Mn3Sn2O2 in R-3m was studied in GGA-PBEsol, where its density equals 7.140 g/cm³, its nearest-neighbor distance averaged over all atoms equals 2.112 Å, its a equals 5.198 Å, its cell parameter along the c axis equals 12.95 Å and its average O-site bond length (3 nearest neighbors) equals 1.912 Å. CuVF6 in R-3 was studied in r²SCAN, where its density equals 4.011 g/cm³, its nearest-neighbor distance averaged over all atoms equals 1.849 Å, its a equals 4.922 Å, its cell parameter along the c axis equals 13.53 Å and its average Cu-site bond length (6 nearest neighbors) equals 2.053 Å. Within r2SCAN+rVV10, CSe2 in Pna21 is found to have a density of 3.223 g/cm³, a nearest-neighbor distance averaged over all atoms of 1.693 Å, an a of 12.14 Å, a cell length b of 4.073 Å, a cell parameter along the c axis of 7.082 Å and a d_min(C–any atom) of 1.692 Å. Within GGA-PBEsol, Os₂BC₃ in No. 42 is found to have a density of 12.31 g/cm³, a nearest-neighbor distance averaged over all atoms of 1.708 Å, an a of 5.234 Å, a cell length b of 8.961 Å, a cell parameter along the c axis of 9.832 Å and an average Os-site bond length (4 nearest neighbors) of 2.401 Å. Within r²SCAN, GaInNi₂Fe₄ in No. 115 is found to have a density of 8.647 g/cm³, a nearest-neighbor distance averaged over all atoms of 2.514 Å, an a of 4.126 Å, a cell parameter along the c axis of 5.927 Å and an average In-site bond length (8 nearest neighbors) of 2.594 Å. Al₄SrBaO₄Se₄ in No. 21 was studied in HSE, where its density equals 3.701 g/cm³, its nearest-neighbor distance averaged over all atoms equals 2.149 Å, its a equals 5.776 Å, its cell length b equals 10.56 Å, its cell parameter along the c axis equals 10.49 Å and its average O-site bond length (2 nearest neighbors) equals 1.780 Å. Within r2SCAN+rVV10, TaMo₂VO₈ in No. 156 is found to have a density of 6.762 g/cm³, a nearest-neighbor distance averaged over all atoms of 2.023 Å, an a of 2.835 Å, a cell parameter along the c axis of 19.46 Å and an average O-site bond length (3 nearest neighbors) of 2.023 Å. cubic K2TeCl6 in Fm-3m was studied in GGA-PBEsol, where its density equals 2.715 g/cm³, its nearest-neighbor distance averaged over all atoms equals 2.762 Å, its a equals 10.08 Å and its average K-site bond length (12 nearest neighbors) equals 3.564 Å. As measured, it has a = 10.16 Å (K2PtCl6 type (J1_1)). As measured, K2TeCl6 (phase not stated) has a density of 2.645 g/cm³.